Computed values

| formula | symmetry | case | method | remark | result |
|---|---|---|---|---|---|
| HfO2/SiO2 on Si(110) | - | Si dangling bond (backed by three Si, a centre of the Pb family) near the interface, 0.9 Å into the Si from interface 4, the lower (110) face of Si against SiO2 | hybrid DFT (HSE06) | one site in one model; this method missed its lab check | a_iso (29Si, atom with the most spin, q = 0) -231.4 MHz |
| an isolated pair of neutral V and Os atoms | - | lowest electronic state found, head-on collision, by centre-of-mass energy | scalar-relativistic LDA | not checked against measurements | distance of closest approach r0 at E = 300 eV 0.839 Å; distance of closest approach r0 at E = 1000 eV 0.631 Å; distance of closest approach r0 at E = 3000 eV 0.4537 Å |
| reaction Ru(cymene)(tmm)* → Ru(tmm)* + cymene* on Ru(0001) | - | cymene: p-cymene, tmm: trimethylenemethane | harmonic transition-state theory on rev-vdW-DF2 | this method missed its lab check on barriers; DFT didn't follow the whole path; the saddle is mainly another motion than the bond's breaking | log10 of the forward rate coefficient in s⁻¹ at 200 °C 4.1; log10 of the forward rate coefficient in s⁻¹ at 300 °C 5.6; log10 of the forward rate coefficient in s⁻¹ at 400 °C 6.7; 300 °C reverse rate constant per site at unit coverages, log10(k/s⁻¹) -20.7; log10 of the reaction probability per incident gas molecule at 300 °C 0.0 |
| parallel-stacked bilayer MoSe2 at the midpoint of the sliding path from AbA BcB to AbA CaC | - | εxx = εyy = +1%, atomic planes listed from the bottom, A/B/C for anions and a/b/c for cations | rev-vdW-DF2 | not checked against measurements; sensitive to the choice of valence shells | total energy referenced to the AbA BcB-stacked structure 18.21 meV per unit cell; perpendicular distance between facing atomic planes of neighbouring layers 3.257 Å |
| reaction of Ta(O)(OH)2(OTa(O)(OH)2) with NH2OH in water to yield Ta(O)(OH)2(ONH2) and Ta(O)(OH)3 | - | 1 mol dm⁻³ in pure water, undissociated forms, no explicit solvent | ωB97M-V/SMD//B3LYP-D4 | checked against only a few measurements | Gibbs free energy change for the reaction at 25 °C -10.8 kJ mol⁻¹; ΔrE (electronic) -6.2 kJ mol⁻¹ |
| MoO2Cl2 on the unhydroxylated, clean rutile SnO2(110) slab | - | non-dissociative adsorption, θ = 0.78 nm⁻² | r2SCAN+rVV10 | partly dissociated, with a bond stretched by over 18%; at best metastable, as a reacted form is lower in r2SCAN+rVV10; a bond of the surface opens | E_def,surf 4.19 eV; adsorbate distortion energy 3.76 eV; adsorbate-surface interaction energy relative to the deformed fragments -10.00 eV; non-local van der Waals contribution to the adsorption energy -0.42 eV; ΔZPE of adsorption 0.04 eV; top harmonic vibrational wavenumber of the adsorbate 1046 cm⁻¹ |
| β-Si3N4(0001) covered with NH2 (6.0 nm⁻²) and NH (6.0 nm⁻²) | - | band of the Si-C stretch of CH3 bonded to Si (mixed with the skeletal bend at Si bonded to C and three N; rock of CH3 bonded to Si; the lower in wavenumber of 2 such; one mode per cell) at the reacting site after the step N-H* + SiMe2(NMe2)2 → N-SiMe(NMe2)2* + CH4, 1.5 nm² supercell | DFT-PBEsol | not checked against measurements; the product may have lower forms | surface-normal component of the infrared intensity per cell 3.9 km/mol |
| the gas-phase dissociation ZrO → Zr + O | - | - | B2GP-PLYP-D3(BJ)//ωB97X-D3(BJ) | not checked against measurements; a ground state's spin is unsure; an atom's spin-orbit lowering may be too small | ΔE_diss(0 K) 7.84 eV |
| gaseous SiH(NH2)2 | - | name: diamidohydridosilicon | CCSD(T)//ωB97X-D3(BJ) | not checked against measurements | vertical IE 7.23 eV; adiabatic ionization energy (AIE) 5.84 eV; vertical electron affinity (VEA) 0.14 eV; electron affinity E(optimized neutral) − E(optimized anion) 0.84 eV; E(neutral) − E(anion) at the anion's equilibrium geometry 1.72 eV |
| α-quartz SiO2 | P3221 | Ag on Si's site, in its lowest form at each charge | hybrid DFT (HSE06) | the supercell may bias an open shell's anisotropy; not checked against measurements | ΔE_form at ε_vol = -1.5% (hydrostatic), q = -2, EF at VBM 68 meV; ΔE_form at ε_vol = +1.5% (hydrostatic), q = -2, EF at VBM -69 meV; ΔE_form (-2% biaxial strain, (001) plane, q = -2, EF at VBM) 219 meV; ΔE_form (+2% biaxial strain, (001) plane, q = -2, EF at VBM) -234 meV; E_form(ε = -1%) − E_form(ε = 0), uniaxial σ ∥ [100], q = -2, EF = EV, lowest-energy orientation 29 meV; E_form(ε = +1%) − E_form(ε = 0), uniaxial σ ∥ [100], q = -2, EF = EV, lowest-energy orientation -95 meV |
| a-InGaZnO4 | - | reaction In-O + H2O → In-OH + H-O of one molecule with one In-O bond, at one 2.09 Å bond picked as typical, with the attacked In bonded to 5 O, and the leaving O to 1 Ga, 1 Zn and 1 In at angles of 102° and 137° to the bond | PBE0-D3(BJ) on r2SCAN+rVV10 geometries | barely checked against measurements; a learned potential made the glass; other bonds change too; probably about 0.2 eV too low, to judge by coupled cluster on molecules; the search is unsure in glasses with a metal; includes the molecule's move from another atom, where it may react more easily; the attacked bond doesn't fully break | energy barrier relative to the most stable pre-reaction complex at the bond 1.59 eV |
| face-centred cubic rhodium (100) with a thin melt-quenched Rh2O3 cap layer | - | layer loading 43 atoms per square nanometre, mean of 2 model structures, 116 Å² cell in plane | LAK + Boltzmann transport | the same calculation in r2SCAN missed its lab check; a learned potential made the layer | degree of diffuse electron scattering, 1 - p (0 when purely specular) 0.879; resistivity increase due to surface scattering times film thickness, per surface, for thick films 5.80 μΩ cm nm |
| bare RuAl(110) | - | surface Al atom (bonded to 6 Ru and 4 Al, and to C of the adsorbate; level with the adsorbate-free surface's top heavy atom) beside intact adsorbed CH3, coverage 1.00 per nm² | PBEsol ΔSCF on r2SCAN+rVV10 geometries | its lab check passed, but had no case like this; its calibration, in a metal, may not carry over | binding energy Eb of the aluminum 2p3/2 level with respect to the Fermi energy after calibration to one experimental line 72.17 eV |
| CHNH2* → NH2* + CH* on Rh(111) | - | - | RPBE//rev-vdW-DF2 | not checked against measurements | ΔE of reaction with adsorbates at infinite separation -0.38 eV |
| Sn + Cs system (two neutral atoms in free space) | - | b = 0 trajectory on the lowest electronic state found, as a function of relative translational energy | scalar-relativistic CCSD(T) | not checked against measurements | distance of closest approach r0 at E = 1 eV 2.547 Å; distance of closest approach r0 at E = 3 eV 2.299 Å; distance of closest approach r0 at E = 10 eV 1.968 Å; distance of closest approach r0 at E = 30 eV 1.648 Å; distance of closest approach r0 at E = 100 eV 1.298 Å; distance of closest approach r0 at E = 300 eV 1.017 Å |
| Mo(110) surface with a 1/2 ML (2×1) oxygen overlayer in threefold sites | - | O atom (bonded to H and C, and to 2 Mo of the surface) of intact adsorbed MeOH, coverage = 0.89/nm2 | PBEsol ΔSCF on r2SCAN+rVV10 geometries | not checked against measurements | core-level O 1s binding-energy shift (relative to O bonded to H and C in gaseous MeOH, after adding the adsorbate-free surface's work function) -0.11 eV |
| monoclinic (P21/c) ZrO2 with Ga on 12.5% of the cation sites and F on 6.25% of the anion sites | - | stress-free, one quasi-random Zr28Ga4O60F4 cell | DFT-PBEsol | not checked against measurements | energy relative to the polar orthorhombic Pca2_1 phase -41.7 meV per formula unit |
| amorphous In-Zn oxide (In:Zn = 1:1) | - | O atom (bonded to 2 In and 1 Zn; 3.47 Å from the defect) at an O vacancy holding one H (charge -1; as H on metal; the missing O was bonded to 2 In and 1 Zn; nearest metals In at 1.9 Å, Zn at 2.1 Å, In at 2.2 Å, In at 3.2 Å and Zn at 3.6 Å) | DFT (r2SCAN) | such values missed their lab check; a learned potential made the glass; the structure isn't a minimum in HSE06; it may ionize in a larger cell; metals trap two of the electrons, and in HSE06 such forms are almost never as stable as charge +1 | ¹⁷O NMR quadrupolar coupling parameter C_Q -4.56 MHz; EFG asymmetry parameter η 0.52 |
| reaction of adsorbed MoH with adsorbed H to give adsorbed Mo and adsorbed H2 on the Si-terminated (110) surface of Mo5Si3 | - | - | optB88-vdW//rev-vdW-DF2 | the same calculation in rev-vdW-DF2 missed its lab check; only an estimate, as no saddle converged | ETS − EIS, with the reactants adsorbed separately as the initial state 1.03 eV |
| the gas-phase dissociation HfCl3(NHtBu)⁻ → HfCl3 + NHtBu⁻ | - | - | ωB97M-V//ωB97X-D3(BJ) | not checked against measurements | dissociation energy D_0 4.44 eV |
| a-HfO2 (6.7 OH/nm²) | - | reaction O-H* + Hf(NMe2)4 → O-Hf(NMe2)3* + HNMe2 (Hf(NMe2)4 = tetrakis(dimethylamido)hafnium) at a full inhibitor layer of trichloro(propyl)silane (bound by Si(nPr)Cl3 + H* → SiC3H7Cl2* + HCl; 2.5 per nm²), 1.19 nm² surface unit cell | HSE06-D3(BJ)//r2SCAN+rVV10 | not checked against measurements; a surface atom is drawn up, over an unknown barrier; one patch of a glass that a learned potential made; other bonds change too | energy of the adsorbed products relative to the separated reactants -0.66 eV |
| alpha-alumina | R-3c | F on the O site paired with F on the O site (F_{O}–F_{O}), charge -2, atom: Al with 3 O at 1.94 to 2.15 Å, 1.2 Å from the defect | r2SCAN ΔSCF | such values missed their lab check, which had only other elements | Al 2p BE shift vs. pristine crystal -2.23 eV; initial-state Al 2p binding-energy shift with respect to the pristine crystal -1.39 eV; ΔEB(Al 2p) due to final-state effects (vs. the pristine host) -0.84 eV |
| Hf(NEtMe)4 adsorbed on bare NiSi(010), in the setting Pnma, whose b is the shortest axis | - | coverage 0.44 per nm², intact | vdW-DF2 | the thin slab distorts; the surface is metastable, as it has a lower form | minimum N-Si distance between adsorbate N and surface Si 2.08 Å |
| Mo(110) (bare) against a-Si3N4 terminated by NH2 at 4.3 per nm² and NH at 4.3 per nm² | - | initial uptake of bis(tert-butylimido)bis(dimethylamido)molybdenum after the inhibitor pyridine (100 Pa; a layer with a one-molecule gap in each cell wherever it stays), p_precursor = 10 Pa | transition-state theory on rev-vdW-DF2//r2SCAN+rVV10 (no better than guessing on published processes) | this method missed its lab check on sticking probabilities; first steps on ideal surfaces, not a film's selectivity; one patch of a glass that a learned potential made; the limits are for a further step that takes 1 s or no time; the slab has a lower form; this approach missed its lab check on selectivity; uptake on Mo(110) is rough | lower limit of log10 r_uptake(Mo(110)) − log10 r_uptake(Si3N4) at 150 °C -22.6; lower limit of log10 r_uptake(Mo(110)) − log10 r_uptake(Si3N4) at 250 °C -18.5; lower limit of log10 r_uptake(Mo(110)) − log10 r_uptake(Si3N4) at 350 °C -16.4; upper limit of log10 of the uptake rate on Mo(110) over that on Si3N4 at 150 °C -18.6; upper limit of log10 of the uptake rate on Mo(110) over that on Si3N4 at 250 °C -15.2; upper limit of log10 of the uptake rate on Mo(110) over that on Si3N4 at 350 °C -12.9 |
| gas-phase dissociation GaMe3(PH3)⁺ → GaMe2(PH3)⁺ + CH3 | - | - | ωB97M-V//ωB97X-D3(BJ) | not checked against measurements | dissociation energy D_0 0.45 eV |
| gaseous ReF | - | - | PBE0-D3(BJ) | a ground state's spin is unsure | energy of the septet relative to the quintet 1.3 kJ/mol |
| a Si vacancy with added 2 H near the interface of SiO2 on 4H-SiC(11-20) | - | 2.3 Å into the 4H-SiC from interface 1 | hybrid DFT (HSE06) | one site in one model; not checked against measurements | total energy gain from adding 2 free H atoms, charge state -2 throughout 8.49 eV; binding energy (positive if bound) relative to 2 free H atoms (Fermi level at the CBM of 4H-SiC) 8.45 eV |
| amorphous SiO2 on β-Ga2O3(010) | - | O atom (bonded to 4 Ga at 1.82 to 2.18 Å; 2.3 Å into the β-Ga2O3 from the interface) in a stack | PBEsol ΔSCF on HSE06 geometries | atoms' shifts narrowly missed their lab check; one small model of the interface | ΔEB(O 1s) relative to the average inside β-Ga2O3 0.11 eV; initial-state part of the O 1s shift (relative to the mean line inside the β-Ga2O3) 0.15 eV; final-state (screening) part of the O 1s shift (relative to the mean line inside the β-Ga2O3) -0.04 eV |
| additional silver atom in the amorphous Ru80P20 matrix | - | relaxed from the largest voids, site-averaged | DFT (r2SCAN) | not checked against measurements; a learned potential made the glass | formation energy in the Ag-rich limit (bulk Ag reference) 1.82 eV; solution energy at the transition state of the lowest-barrier hop (bulk Ag reference) 3.55 eV |
| amorphous In-Ga-Zn oxide (In:Ga:Zn = 2:1:1) | - | O atom (bonded to 2 Ga and 2 Zn; 2.82 Å from the defect) at an O vacancy holding one H (charge -1; as H on metal; the missing O was bonded to 1 Ga and 2 Zn; nearest metals Zn at 1.6 Å, Ga at 1.6 Å, Zn at 2.2 Å, Zn at 2.6 Å and In at 3.3 Å) | LAK on r2SCAN geometries | such values missed their lab check; a learned potential made the glass; the structure isn't a minimum in HSE06; it may ionize in a larger cell; metals trap two of the electrons, and in HSE06 such forms are almost never as stable as charge +1 | ¹⁷O NMR quadrupolar coupling parameter C_Q 1.86 MHz |
| copper | Fm-3m | Ni_Cu-O_i pair, separated by 1.87 Å, 4 host atoms adjacent to both, 5 Cu around O, 108-site supercell | DFT (r2SCAN) | - | relaxation volume difference ΔΩ_rel (pair minus sum of isolated defects) -0.3 Å³; maximum displacement d_max of the host atoms 0.18 Å; Ni Bader charge 0.15 e; shortest Ni-Cu interatomic distance 2.45 Å; off-center displacement of Ni 0.14 Å; O Bader charge -1.13 e |
| free-standing (101) slab of tetragonal (P42/nmc) HfO2 with 6 cation layers | - | indexed on a 3.6 × 3.6 × 5.2 Å cell, bare, doped with 1 La for Hf and 1 interstitial H per 45 Å² cell, dopants in the outermost cation layer | PBEsol on r2SCAN+rVV10 geometries | the same calculation in r2SCAN+rVV10 missed its lab check; the doped film is only metastable; the doped film is only metastable with the dopants in the middle | segregation energy relative to the film center (negative if favorable) -2.805 eV per La |